hexagonal boron nitride, substitutional beryllium on the boron site paired with a nitrogen monovacancy, at the measured lattice, charge -1, spin 1/2, about C2v symmetry, nucleus: B with 3 N at 1.40 to 1.46 Å, 2.59 Å from the atom with the most spin, mean of 2 alike
functional: HSE06
remark: in a test radical the isotropic part was over 25% off the all-electron value
¹¹B Fermi contact term A_iso: 1.74 MHz
¹¹B anisotropic hyperfine constant b (A∥ = a + 2b): 1.29 MHz